Calculated properties

Calculations on Ag replacing K in potassium copper bismuth sulfide (KCuBi2S4) (P21) (1 in 4) with r²SCAN yield a calculated largest energy gap near the Fermi level of 0.809 eV and a calculated occupied-unoccupied gap of 0.809 eV.